Computed values

Mg2CuGa8 (Cmmm), Si substituting for Ga (site 1 of 3), 1 in 24 by r2SCAN -> a-axis length 5.825 Å, lattice constant b 5.841 Å, cell length c 11.14 Å, mean dopant–neighbour distance over the 12 closest atoms 2.920 Å, change in cell volume per atom -0.382 %
LiLuC2O6 (R-3, no. 148), Pb atom occupying a Lu lattice site (PbLu), 1 in 4 by r2SCAN -> a-axis length 4.823 Å, mean dopant–neighbour distance over the 6 closest atoms 2.384 Å, change in cell volume per atom 1.588 %
L12 Pd3Sn, Zn atom occupying a Pd lattice site (ZnPd), 1 in 24 by r2SCAN -> a-axis length 4.000 Å, mean dopant–neighbour distance over the 12 closest atoms 2.810 Å, change in cell volume per atom -0.177 %
Al2O3 (aluminum(III) oxide) (Pbcn, no. 60), Br atom occupying an O lattice site (BrO) (site 1 of 2), 1 in 24 by HSE06 -> a-axis length 7.101 Å, lattice constant b 4.842 Å, cell length c 5.189 Å, mean dopant–neighbour distance over the 4 closest atoms 2.422 Å, change in cell volume per atom 7.767 %